First-principles data

formula  space group  case  method  static relative permittivity  experimental value
α-Al2O3  R-3c  -3.6% biaxial strain in the (0001) plane, other dimensions held  GGA-PBE  9.2  unstrained Al2O3 (corundum, R-3c): static permittivity = 9 (298 K, at 60 Hz)